InSrTl (P6$_{3}$mc), wavelength: 275, thickness: 10 by r²SCAN -> minimum plasma energy over polarizations 1.54 eV, R(275 nm) 60 %, −Re(ε)/Im(ε) at a wavelength of 275 nm 1.03, lightness index L* 87, a* -1, color coordinate b* 3
wurtzite-derived N$_{3}$PZn$_{2}$ by r²SCAN -> theoretical smallest direct band-gap energy E$_{g}$,dir 3.85 eV
MgS (F$\bar{4}$3m), temperature: 300 by Boltzmann equation in PET-MAD (on a structure that the potential relaxed and DFT didn't) -> MLIP-BTE ⟨κ$_{lat}$⟩ at 300 K 47.30 W/(m·K), κ$_{ph}$ at 300 K along the most thermally conductive direction, from the BTE using a machine learning potential (MLP) 47.30 W/(m·K), LTC in the most thermally resistive direction at 300 K from the phonon Boltzmann equation with MLIP force constants 47.3 W/(m·K), MLIP-based Boltzmann-transport lattice thermal conductivity anisotropy (highest/lowest direction) at 300 K 1.00, mean phonon thermal conductivity κ$_{ph}$ at 300 K for isotopically pure material (Boltzmann transport, machine-learned force field) 50.30 W/(m·K), average phonon broadening relative to mode frequency at 300 K from the BTE with a machine-learning force field 0.6 %
Cl$_{2}$Pt$_{4}$SSe$_{2}$ (I$\bar{4}$m2) by HSE06 -> theoretical smallest direct band-gap energy E$_{g}$,dir 1.70 eV
F$_{4}$LuRb (Cmcm) by PBE0 -> magnetization M 0.00 Bohr magnetons per atom
KBeNbO4 (Pna21, #33) by r²SCAN, of the electrons alone, at long wavelengths -> real part of the refractive index 1.699, refractive index anisotropy (Δn) 0.024
CaInSe2 (P4/nmm), wavelength: 633, thickness: 10 by PBEsol -> minimum plasma energy over polarizations 0.72 eV, optical transmission window width above the lowest-energy plasmon 0.14 eV, R(633 nm) 21 %, −Re(ε)/Im(ε) at a wavelength of 633 nm 0.00, lightness index L* 61, a* -5
F$_{6}$Pb$_{2}$Sn (Cmcm) by HSE06 -> theoretical band gap 4.61 eV
BeO$_{3}$Th (P2$_{1}$/m) by r²SCAN+rVV10 -> min. optical phonon freq. -100 cm-1, maximum zone-center phonon frequency with LO-TO splitting 1123 cm-1
KAl(CN2)2 (I4/mcm) by r²SCAN -> mass per unit volume 2.00 g/cm³, formation energy with respect to competing phases 7 meV per atom, cohesive energy 5.45 eV per atom
Cs$_{3}$Tl$_{5}$ (C2/c) by r²SCAN -> formation energy -0.17 eV per atom
NaPd$_{2}$S$_{3}$ (P$\bar{3}$m1) by r²SCAN+rVV10 -> formation energy -0.62 eV per atom
ThBiPo (P4/nmm) by anisotropic Eliashberg theory in r²SCAN -> anisotropic Eliashberg T$_{c}$ (r2SCAN) 0.0 K
Rb2HfBr6 (P-3m1) by r²SCAN+rVV10, averaged at 300 K -> avg. m$_{h}$* 2.02 m_0
BrCsF$_{2}$ (P4/mmm) by HSE06 -> theoretical smallest direct band-gap energy E$_{g}$,dir 4.17 eV
ClIn (Cmcm) by optB86b-vdW -> mass per unit volume 4.33 g/cm³, formation energy with respect to competing phases -17 meV per atom; vs measured: density 4.18 g/cm³ (red, 298 K)